DFT results

| crystal | case | method | remark | result |
|---|---|---|---|---|
| amorphous In2O3 | O atom (of a hydroxyl; neighbours In at 2.15 Å (which has 6 O), In at 2.25 Å (6 O), In at 2.27 Å (6 O); H at 0.992 Å; 0.99 Å from the defect) at interstitial H (charge +1; as a hydroxyl; nearest metals In at 2.6 Å, In at 2.6 Å, In at 2.6 Å, In at 2.7 Å and In at 2.8 Å), 1 eV broadening, energy scale calibrated to ZnO's measured peak | LAK with a full core hole on r2SCAN geometries | not checked against measurements; a learned potential made the glass | cross section at the 1st of 2 maxima in the O K-edge NEXAFS spectrum 0.74 Mb; σ$_{peak}$ (O K-edge, 2nd of 2 peaks) 1.50 Mb |
| a-InGaZnO (In:Ga:Zn = 3:1:1) | O atom (neighbours In at 2.13 Å (which has 5 O), In at 2.13 Å (6 O), In at 2.14 Å (6 O), In at 2.35 Å (5 O)), pristine, quenched model 8, 1 eV broadening, energies calibrated against the measured ZnO peak | r2SCAN with a full core hole | not checked against measurements; a learned potential made the glass | cross section at the 1st of 2 maxima in the O K-edge NEXAFS spectrum 1.16 Mb; σ$_{peak}$ (O K-edge, 2nd of 2 peaks) 0.85 Mb |
| a-InGaZnO (In:Ga:Zn = 4:1:1) | O atom (neighbours Ga at 1.93 Å (which has 4 O), In at 2.11 Å (5 O), In at 2.13 Å (5 O), In at 2.24 Å (6 O)), pristine, quenched model 5, 1 eV broadening, energies calibrated against the measured ZnO peak | r2SCAN with half a core hole | not checked against measurements; a learned potential made the glass | cross section at the 1st of 5 maxima in the O K-edge NEXAFS spectrum 1.12 Mb; σ$_{peak}$ (O K-edge, 2nd of 5 peaks) 0.90 Mb; O K-edge XANES peak cross-section (peak 3 of 5) 0.92 Mb; cross section at the 4th of 5 maxima in the O K-edge XANES 0.52 Mb; cross section at the 5th of 5 maxima in the O K-edge XANES 0.54 Mb |
| amorphous In-Zn oxide (In:Zn = 1:3) | O atom (neighbours Zn at 1.95 Å (which has 4 O), Zn at 1.97 Å (4 O), Zn at 2.01 Å (4 O), In at 2.28 Å (5 O)), defect-free, quenched sample 5, 1 eV broadening, energy scale calibrated to ZnO's measured peak | r2SCAN with a full core hole | not checked against measurements; a learned potential made the glass | cross section at the 1st of 3 maxima in the O K-edge NEXAFS spectrum 1.01 Mb; σ$_{peak}$ (O K-edge, 2nd of 3 peaks) 0.83 Mb; O K-edge XANES peak cross-section (peak 3 of 3) 0.64 Mb |